Simulation summary

According to scalar-relativistic r2SCAN, an isolated system of one neutral molybdenum atom and one neutral iridium atom (lowest electronic state found, unrestricted calculation) has a net number of unpaired spins (1 Å apart) of 3, a net number of unpaired spins (1.1 Å apart) of 3, a net number of unpaired spins (1.2 Å apart) of 3, a net number of unpaired spins (1.3 Å apart) of 3, a net number of unpaired spins (1.4 Å apart) of 3 and a net number of unpaired spins (1.5 Å apart) of 3.

At the DD-r2SCAN level, Ag_Si in low quartz (silicon dioxide) (lowest-energy configuration for each charge state) (remark: not checked against measurements) shows a relaxation volume (charge 0) of 13.0 Å³.

At the scalar-relativistic ωB97M-V level, an isolated pair of neutral O and Ca atoms (lowest electronic state found, relative to the separate atoms) (remark: not checked against measurements) shows an interaction energy (0.35 Å apart) of 1031.5 eV, an interaction energy (0.4 Å apart) of 752.5 eV, an interaction energy (0.45 Å apart) of 565.8 eV, an interaction energy (0.5 Å apart) of 427.7 eV, an interaction energy (0.6 Å apart) of 238.0 eV and an interaction energy (0.7 Å apart) of 130.8 eV.

At the ωB97X-D3(BJ) level, the Rh(C2H5)Cl2···Al(C2H5)2Cl product complex formed by gas-phase ligand exchange between RhCl3 and Al(C2H5)3 (calculated as a singlet) (remark: a ground state's spin is unsure) shows an entropy at 298 K and 1 bar relative to the separated reactants of -209.7 J/(mol K).

According to DFT-LDA, La,Ga-codoped polar orthorhombic (Pca2_1) ZrO2 with La on 3.12% and Ga on 3.12% of the cation sites and compensating vacancies on 1.56% of the O sites (unstressed, disorder represented by a single Zr30LaGaO63 quasirandom cell) (remark: not checked against measurements) has a Hill bulk modulus of 195 GPa and a Hill shear modulus of 100 GPa.

According to r2SCAN meta-GGA, Pca2₁ ZrO2 with 12.5% Ti on the cation sites (σ = 0, Zr28Ti4O64 SQS (one configuration), homogeneous P reversal through P4_2/nmc) (remark: the same calculation in r2SCAN+rVV10 missed its lab check; real films switch at far lower fields) has an intrinsic coercive field from the path's steepest slope (forward) of 9.7 MV/cm and an intrinsic coercive field from the path's steepest slope (backward) of 9.0 MV/cm.

According to ωB97M-V//ωB97X-D3(BJ), the gas-phase dissociation ZnEt⁺ → Zn + C2H5⁺ (remark: not checked against measurements) has a dissociation energy at 0 K of 1.43 eV.

At the HISS + transition-state theory with a kT/h prefactor level, a near-interface Si dangling bond with three N back-bonds at Si3N4 on both polar faces of GaN (1.0 Å into the amorphous Si3N4 from interface 2, the N face, (000-1), of GaN against Si3N4, total charge 0, reaction: Si-H + HF → Si-F + H2) (remark: one path at one site in one model; not checked against measurements) shows a log10 of the zero-point-corrected forward rate per second (at 125 °C) of -13.2, a log10 of the zero-point-corrected forward rate per second (at 400 °C) of -2.3, a log10 of the zero-point-corrected reverse rate per second (at 125 °C) of -12.1 and a log10 of the zero-point-corrected reverse rate per second (at 400 °C) of -1.7.

At the optB88-vdW//rev-vdW-DF2 level, BHF2* → BF2* + H* on W(110) (remark: not checked against measurements) shows a reaction energy (each species adsorbed separately) of 0.00 eV.

At the ωB97M-V/SMD//B3LYP-D4 level, the solution-phase oxidation by HO2⁻ of the Ge–Si linkage in GeH(SiH3)F–SiH3 (a cluster mimicking SiGe, with water as solvent) (with 3 extra water molecules treated explicitly, 1 mol L⁻¹ etchant, oxidation via a multistep mechanism) (remark: this method missed its lab check; no saddle was found, so a constrained structure stands in for it) shows an electronic energy of the first transition state relative to the separated reactants (Ge-O forms) of -32.5 kJ/mol.

According to LC-ωPBE-D3(BJ)/SMD//B3LYP-D4, the aqueous reaction Si(OH)(NH2)2(N(SiH3)2) + H3PO4 → Si(OH)(NH2)2(OP(O)(OH)2) + SiH3(NHSiH3) (undissociated molecules at 1 mol/L in pure water, no explicit solvent) (remark: checked against only a few measurements) has a Gibbs energy of reaction at 25 °C of -63.4 kJ/mol.

At the RPBE level, ZrO2 (P42/nmc) (tetragonal structure, in tension along [001], other stresses relaxed) (remark: the same calculation in r2SCAN missed its lab check; in r2SCAN an instability sets in before the peak) shows an ideal tensile strength (first peak of the true stress) of 10.5 GPa.

At the r2SCAN+rVV10//rev-vdW-DF2 level, the C6H6 adlayer on the Si/Ti-terminated C54-TiSi2(131) surface (a < b < c) (1.84 nm² surface supercell) (remark: not checked against measurements; at best metastable in rev-vdW-DF2; a forced packing, past saturation) shows a mean adsorption energy per adsorbate (negative if bound) (3.3 per nm²) of -0.57 eV.

At the r2SCAN meta-GGA level, an O atom (bonded to 3 In; 3.22 Å from the defect) at interstitial H (charge -1; as a hydroxyl; nearest metals Ga at 2.4 Å, In at 2.4 Å, In at 2.7 Å, Ga at 2.9 Å and In at 2.9 Å) in amorphous In-Ga-Zn oxide (In:Ga:Zn = 5:1:3) (remark: not checked against measurements; a learned potential made the glass; the structure isn't a minimum in HSE06; metals trap two of the electrons, and in HSE06 such forms are almost never as stable as charge +1; includes a lasting rearrangement of the glass; without the cell's charged background, about 0.2 eV higher per unit of positive charge; with the core hole its sign may differ) shows an initial-state O 1s binding-energy shift (relative to its element's mean in the defect-free film) of -0.20 eV and an initial-state O 1s binding-energy shift (relative to the same atom without the defect) of 0.13 eV.

At the r2SCAN meta-GGA level, a Ga atom (neighbours O at 1.87, 1.95 and 1.97 Å; H at 1.77 Å; nearest metal Zn at 2.71 Å; 1.63 Å from the defect) with the most spin in its sphere at an O vacancy holding one H (charge 0; as H on metal; the missing O was bonded to 1 Ga and 3 Zn; nearest metals Ga at 1.6 Å, Zn at 2.0 Å, Zn at 2.1 Å, Zn at 2.8 Å and Ga at 3.2 Å) in amorphous Ga-Zn oxide (Ga:Zn = 1:5) (remark: not checked against measurements; a learned potential made the glass; this method's Ga and In couplings were 30 to 70% too small in two measured radicals; the isotropic part lacks core polarization; this form is never the stable one in HSE06) shows an isotropic ⁶⁹Ga hyperfine coupling of 1190 MHz, a principal ⁶⁹Ga hyperfine value (smallest in size) of 1136 MHz, a principal ⁶⁹Ga hyperfine value (middle in size) of 1142 MHz and a principal ⁶⁹Ga hyperfine value (largest in size) of 1293 MHz.

According to HSE06 hybrid DFT, Ge_N in aluminium nitride (charge +1, spin 1, about Cs symmetry, nucleus: Al with 4 N at 1.86 to 1.93 Å, 4.71 Å from the atom with the most spin, mean of 2 alike) has a net spin on the atom (in its Voronoi cell) of 0.008 electrons, a net s spin on the atom (in its PAW sphere) of 0.001 electrons, a net p spin on the atom (in its PAW sphere) of 0.004 electrons and a net d spin on the atom (in its PAW sphere) of 0.002 electrons.